Computed values

Q: What does optB88-vdW//rev-vdW-DF2 give for the splitting of adsorbed O₂ into 2 oxygen adatoms on the (0001) surface of ruthenium precovered with 1.9 ethylcyclopentadienyl ligands per square nanometer (cell cross-section 1.59 nm^2) (remark: the same calculation in rev-vdW-DF2 missed its lab check on clean surfaces' barriers; any barrier to entering the layer is left out; no saddle, as the path falls straight to the products; the top lies below the separated reactants or products)?
A: The maximum energy along the proposed reaction path, relative to the gas-phase reactant is -2.65 eV.

Q: What does r2SCAN+rVV10//rev-vdW-DF2 give for the dissociation of adsorbed RhCl(PF₃)₂ into adsorbed Rh(PF₃)₂ and Cl on Si-precovered Rh(111) (10.2 Si atoms per nm²) (cell cross-section 1.57 nm^2) (remark: the same calculation in rev-vdW-DF2 missed its lab check on clean surfaces' barriers; no saddle, as the path falls straight to the products; the slab's lower magnetic state isn't used)?
A: The maximum energy along the proposed reaction path, relative to the gas-phase reactant is -4.10 eV.

Task: estimate the rev-vdW-DF2 result for the dissociation of adsorbed MoF₆ into adsorbed MoF₅ and F on H-precovered Mo(110) (10.7 H atoms per nm²) (cell cross-section 1.12 nm^2) (remark: this method missed its lab check on clean surfaces' barriers; the barrier may be too low, as DFT didn't follow the whole path; no saddle was found on the path).
Answer: maximum energy along the proposed reaction path, relative to the gas-phase reactant -2.16 eV